formula & symmetry & system & theory & remark & result & experimental value \\
\hline
interstitial O near the a-SiO2/a-InGaZnO4 interface & - & 4.7 Å into amorphous InGaZnO4 from interface 1, bonded to 1 Ga + 1 In + 1 O at charge +2 and to 2 Ga + 2 In at charge -2 & r²SCAN & one site in one model; the glass itself may hold the carrier; includes a wider rearrangement of the stack; the defect moves or rebonds away from this site; not converged with the cell's size; the same calculation in HSE06 missed its lab check & trap energy ET − EV for the 0/-2 transition, with respect to the a-InGaZnO4 valence band 0.92 eV & - \\
alpha-alumina & - & Hf_Al–O_i pair, charge 0, spin 1/2, about C1 symmetry, nucleus: Al with 7 O at 1.88 to 2.12 Å, 1.98 Å from the atom with the most spin & DD-PBE0 on HSE06 geometries & this charge is never the stable one & spin density integrated over the atom's Voronoi cell -0.007 electrons & - \\
beta-gallium oxide & - & Pd_Ga defect, charge -1, spin 1, on the Ga site with 6 O at a mean 2.00 Å, about Cs symmetry, nucleus: Ga with 4 O at 1.79 to 1.87 Å, 3.4 Å from the atom with the most spin, mean of 2 alike & DD-PBE0 on HSE06 geometries & the isotropic part lacks core polarization & Fermi contact term for ⁶⁹Ga 9.04 MHz; ⁶⁹Ga anisotropic hyperfine parameter b (A∥ = a + 2b) 0.99 MHz & - \\
amorphous SiO2 with 1.4 free OH per nm² & - & etch step (*O)SiF3 + HF(g) + HF(g) → *OH + HF(g) + SiF4(g) (HF breaking the last Si-O back bond, with a second HF as the proton's relay; once the site has reacted with 2 HF), at the Si that starts bonded to F at 1.56, F at 1.57, F at 1.58 and O at 1.59 Å, whose 1.59 Å bond breaks, 1.45 nm² cell & r2SCAN+rVV10 & one patch of a glass that a learned potential made; one site of one small amorphous model; the surface is metastable, as it has a lower form & E_HOMO (slab, before reaction, vs. vacuum) -8.30 eV; slab conduction band minimum (CBM) including surface states, relative to vacuum, before reaction -2.38 eV; Δμz per cell (TS − initial surface, z pointing out of the surface) 0.09 e Å & - \\
bare Mo(110) & - & band of the C-H stretch of CH3 bonded to C (the lower in wavenumber of 2 such; one mode per cell) at the reacting site after the step ZnEt2 → ZnEt* + Et*, 1.1 nm² cell & r2SCAN+rVV10 & the product may have lower forms & ⟨d⟩ of the stretching bonds 1.155 Å; bond-projected interatomic force constant in Cartesian coordinates 16.0 eV/Å² & - \\
SiH3SiH2* on CsCl-structured RuSi(110), Ru/Si-terminated, precovered with 12.3 O nm⁻² & - & simulation cell of 0.97 nm² in the surface plane & RPBE//rev-vdW-DF2 & the same calculation in rev-vdW-DF2 missed its lab check on clean surfaces; the surface itself rearranges; the layer rearranges into a lower form than its reference; a bond is so stretched that an adsorbate may be little more than its pieces; an adsorbed state may be short-lived; the search may have missed a lower arrangement of the layer; may include a further rebuilding of the surface; the clean surface was searched harder than the layer & ΔE_ads relative to the clean surface (positive = weaker adsorption) 2.26 eV & - \\
InSb (indium antimonide) & - & Ag_In defect & r2SCAN+rVV10 with HSE06 band edges & an unsure finite-size correction; spin-orbit coupling matters here, and is left out; less sure for a partly filled d or f shell; may be too deep; a charge may not be stable; only probably shallow; this method missed its lab check & E(-1/0) - E_VBM 0.12 eV; E_CBM - E(-1/0) 0.24 eV & InSb (zincblende, F-43m): defect level above the valence band 56 meV (for Ag, acceptor) \\
pristine RuAl(110) & - & ordered monolayer of the phosphonic acid C12H24F3O3P (R-PO(OH)2 → RPO3H* + ½ H2, R = 12,12,12-trifluorododecyl), packing density 3.99 molecules/nm², 1 per supercell & BEEF-vdW on rev-vdW-DF2 geometries & this kind of calculation missed its lab check; r2SCAN+rVV10's magnetism here may be an artefact; such changes were mostly too negative & WF shift vs. uncoated substrate -0.07 eV & - \\
rutile germanium dioxide & - & Ga_Ge–H_i pair, charge state 0 & r²SCAN & - & QTAIM charge of a single O atom 1.1 Å away from the defect centre -1.30 e; QTAIM charge of a single O atom 1.7 Å away from the defect centre -1.29 e; QTAIM charge of a single O atom 2.1 Å away from the defect centre -1.29 e; QTAIM charge of a single O atom 2.3 Å away from the defect centre -1.30 e; QTAIM charge of a single Ge atom 2.4 Å away from the defect centre 2.58 e; QTAIM charge of a single O atom 2.6 Å away from the defect centre -1.30 e & - \\
interstitial O near the a-HfO2/a-InGa3Zn2O8 interface & - & position 0.0 Å into a-HfO2 from interface 2, 2 O nearest neighbours at charge +2, 2 Hf + 1 In + 1 Zn nearest neighbours at charge -2 & HSE06 & one site in one model; the defect moves or rebonds away from this site & spin-only total magnetic moment of the supercell, charge state -1 1 μB; shortest interatomic distance from the O atom to a bonded neighbour, Zn, charge state -1 1.973 Å; q_IAO(O), charge state -1 -0.86 e; maximum on-site spin moment from Hirshfeld partitioning, on O, charge state -1 0.70 μB & - \\
m-zirconia & - & Ca_Zr–N_O pair, charge +3, at a 3-fold site of O, C1 symmetry, atom: the defect's N, with 2 O and 2 Zr as neighbours & r²SCAN & the structure may be metastable in r2SCAN & Einstein frequency along the stiffest axis (all other atoms fixed) 1084 cm⁻¹; middle principal Einstein frequency of the atom with the rest of the lattice held fixed 964 cm⁻¹; Einstein-oscillator wavenumber ν̃_E for one atom vibrating along its axis of smallest force constant in an otherwise rigid lattice 446 cm⁻¹ & - \\
tungsten (110) with 0.5 monolayer of adsorbed oxygen in threefold hollow sites, forming a (2×1) superstructure & - & recoil ejection of W from the surface, one trajectory following a 14.23 eV push of W directly away from the surface along its normal, 10 W-W and 2 W-O bonds holding it, 1.14 Å beneath the uppermost atom, 1.13 nm² cell at 0 K & r2SCAN molecular dynamics & - & peak pull-back force F_max(W) 5.55 eV/Å; W rise at F_max 0.47 Å; exit angle relative to the surface normal as the tungsten breaks free 40 degrees; lateral KE of the ejected W as it comes clear 0.32 eV; E_kin of the slab at the instant the ejected W clears the surface 1.52 eV; maximum atomic displacement in the slab as the W atom clears the surface 0.84 Å & - \\
CHCHCCHCH2CHC* + O* → CCHCH2CHCCHC* + OH* on Pt(111) & - & - & harmonic transition-state theory on r2SCAN+rVV10//rev-vdW-DF2 & the same calculation in rev-vdW-DF2 missed its lab check on barriers & log10(kf/s⁻¹) at 200 °C, per site at unit coverages -3.7; log10(kf/s⁻¹) at 300 °C, per site at unit coverages -0.7; log10(kf/s⁻¹) at 400 °C, per site at unit coverages 1.4; log10 of the reverse reaction rate per site in s⁻¹ at unit coverages and 300 °C 0.9 & - \\
single Cu adatom on the Al(111) surface alloy with 25 at.% W in the outermost layer & - & - & transition-state theory on r2SCAN+rVV10 & not checked against measurements; the adatom is metastable, as it's lower once it enters or rearranges the surface; the added element's arrangement is assumed & jump rate per path along the easiest diffusion direction at 25 °C 640000 s⁻¹; jump rate per path along the easiest diffusion direction at 100 °C 1.3e+07 s⁻¹; jump rate per path along the easiest diffusion direction at 250 °C 3.9e+08 s⁻¹; jump rate per path along the easiest diffusion direction at 400 °C 2.6e+09 s⁻¹ & - \\
Ga-Zn-O in the amorphous phase (Ga:Zn at. ratio 5:1) & - & O atom (of those within 4 Å) whose 1s level changes most at an O vacancy (charge 0) & r2SCAN with half a core hole & such values missed their lab check; a learned potential made the glass; some sites include a lasting rearrangement of the glass & ⟨ΔE_centroid⟩ (O K-edge XAS, same atom with defect minus without, mean over 32 sites) -0.16 eV; shift of the intensity-weighted mean energy of the oxygen K-edge absorption from the same atom's defect-free value, minimum over 32 sites -0.79 eV; shift in the center of gravity of the O K-edge absorption spectrum relative to the same atom in the defect-free structure, highest value among 32 sites 0.38 eV; 1σ dispersion of the change in X-ray absorption centroid position at the oxygen K edge over 32 sites 0.26 eV; O K-edge NEXAFS centroid shift from the defect-free reference at the same atom, averaged over 3 sites with 2 Ga nearest neighbors -0.56 eV; defect-induced shift of the O K-edge XANES centroid for the same atom (mean of the 14 sites with 2 Ga + 1 Zn coordination) -0.10 eV & - \\
Zn/Ti co-doped rocksalt Al0.67Sc0.33N with 2.08% Zn and 2.08% Ti on the cation sites & - & fully relaxed Al30Sc16TiZnN48 supercell, one special quasi-random structure & GGA-PBEsol & not checked against measurements & lattice parameter a 4.220 Å & - \\
elementary step *Ni(CH2CHCH2)2 → *Ni(CH2CHCH2)(CH2CHCH) + *H on the Ni/Si-terminated (010) facet of NiSi in the cell setting with b < a < c & - & - & rev-vdW-DF2 & - & length of the breaking C-H bond in the transition state 1.51 Å; imaginary frequency of the transition state (magnitude, rigid slab) 1049 cm⁻¹; net charge on the adsorbate at the saddle point (Bader partitioning) -1.67 e; zero-point energy contribution to the forward activation barrier -0.17 eV & - \\
diamond-cubic Ge & Fd-3m & Al on Ge's site next to Sb on Ge's site, at the measured lattice, charge 0, C3v symmetry & RPBE & - & mean Al–Ge distance over 3 neighbors of the defect Al atom in a 64-site cell with one k-point 2.414 Å & - \\
IrF6* + Si* → IrF5* + SiF* on Ir(100) & - & - & rev-vdW-DF2 & this method missed its lab check; the path may rise further; only an estimate, as no saddle converged & reaction barrier referenced to the separately adsorbed reactants 0.10 eV & - \\
wurtzite AlN & P63mc & Ge on Al's site next to interstitial N, charge +1, spin 1/2, about Cs symmetry, nucleus: Al with 5 N at 1.91 to 2.22 Å, 3.22 Å from the atom with the most spin & HSE06 & the isotropic part lacks core polarization & a_iso(²⁷Al) -5.70 MHz; b(²⁷Al) = (A∥ − A_iso)/2 0.34 MHz & - \\
C diffusion along the coincidence interface of Mo(110) with N-terminated wurtzite AlN(000-1) & - & 6:5 coincidence cell, rotation angle 19.5°, AlN strained by 1.4% and -0.6% & r²SCAN & this method missed its lab check; an idealized interface & energy penalty for substitutional occupancy by C relative to its most stable state there 0.01 eV & - \\
single Ag adatom on bare CoSi2(111), ending in a Si-Co-Si trilayer & - & not reacted with the substrate & RPBE & the same calculation in r2SCAN+rVV10 missed its lab check & adatom adsorption energy vs. free atom, sign chosen so that positive means bound 2.37 eV & - \\
ordered Hf0.5Zr0.5O2 & Pc & C_O–Ti_Hf pair, polar orthorhombic phase, Hf and Zr in alternate (001) planes, charge -1, spin 1/2, on the O site with 2 Hf and 1 Zr at a mean 2.11 Å, about C1 symmetry, nucleus: Zr with 6 O at 2.03 to 2.32 Å and 1 C at 2.27 Å, 2.27 Å from the atom with the most spin & HSE06 & hardly checked against measurements for such a metal; this charge is never the stable one; the isotropic part is numerically unsure by about 3 MHz; the isotropic part lacks core polarization & zirconium-91 principal hyperfine coupling (smallest in magnitude) 0.67 MHz; zirconium-91 principal hyperfine coupling (intermediate in magnitude) 1.14 MHz; A(⁹¹Zr) principal value (largest in magnitude) -4.63 MHz & - \\
polar orthorhombic (Pca21) HfO2 with Gd on 12.5% of the cation sites and compensating vacancies on 3.12% of the O sites & - & biaxially strained (0%) (001) film, single Hf28Gd4O62 SQS, coherent polarization reversal by exchange of the polar and nonpolar spacer layers & r2SCAN+rVV10 & - & mean anion displacement relative to the cations 0.478 Å; effective charge of an anion over its travel -1.97 e & - \\